Calculated properties

With DFT (r2SCAN), we obtain for AuSbF2 (Cmcm) a calculated bandgap energy of 1.3 eV.